We ran HSE06 hybrid DFT on a neutral P vacancy (site 5 of 5) in Ba2P7Br (P21/m) (40-atom cell) (remark: doubtful) and found that its calculated widest gap near the Fermi level is 0.812 eV. When InGa<sub>5</sub>P<sub>5</sub>As (Cm, #8) is calculated with r2SCAN+rVV10, the calculated widest gap near the Fermi level is 0.782 eV and the calculated gap between filled and empty levels is 0.782 eV. When V substituting for W in WOCl4 (I4) (1 in 5) is calculated with rev-vdW-DF2, the calculated widest gap near the Fermi level is 1.273 eV and the calculated gap between filled and empty levels is 0.039 eV. We ran HSE06+D3 on NaCN<sub>4</sub>H<sub>3</sub>O (Pmma, #51) and found that its calculated widest gap near the Fermi level is 6.262 eV and its calculated gap between filled and empty levels is 6.262 eV. We ran M08-SO on In<sub>Ga</sub> (site 2 of 4) in Ga<sub>7</sub>NAs<sub>6</sub> (I-4m2, #119) (on 1 of 14 sublattice sites) and found that its calculated widest gap near the Fermi level is 2.385 eV and its calculated gap between filled and empty levels is 2.385 eV. When In<sub>3</sub>Ga<sub>6</sub>As<sub>8</sub>Te (R3m, #160) (well-separated dopants) is calculated with r2SCAN meta-GGA, the calculated widest gap near the Fermi level is 0.333 eV and the calculated gap between filled and empty levels is 0.000 eV. When Ba substituting for Rb in RbKC2 (Pnma) (1 in 8) is calculated with HSE06 hybrid DFT, the calculated widest gap near the Fermi level is 3.933 eV, the calculated gap between filled and empty levels is 0.494 eV, the net spin moment of the cell is 1 μB and the largest spin moment on one atom is 0.140 μB. We ran HSE06 hybrid DFT on V<sub>Cl</sub><sup>×</sup> in TlO<sub>3</sub>Cl (R3m, #160) (35-site supercell) (remark: doubtful: the cell's symmetry or starting geometry may have kept it from a lower structure) and found that its calculated widest gap near the Fermi level is 3.091 eV, its calculated gap between filled and empty levels is 3.091 eV and its largest spin moment on one atom is 0.290 μB. We ran AM05 on Cd<sub>Ti</sub> in tetragonal PbTiO<sub>3</sub> (P4mm, #99) (on 1 of 8 sublattice sites) and found that its calculated widest gap near the Fermi level is 1.951 eV and its calculated gap between filled and empty levels is 0.000 eV. When a 2D slab of In<sub>4</sub>Se<sub>3</sub>S is calculated with HISS, the calculated widest gap near the Fermi level is 2.709 eV and the calculated gap between filled and empty levels is 2.709 eV. When MgHN (Ama2, #40) is calculated with GW (G₀W₀@r2SCAN), the calculated widest gap near the Fermi level is 4.476 eV and the calculated gap between filled and empty levels is 4.476 eV. When LaAuS<sub>2</sub> (Pc, #7) is calculated with DFT (PBEsol), the calculated widest gap near the Fermi level is 1.550 eV and the calculated gap between filled and empty levels is 1.550 eV.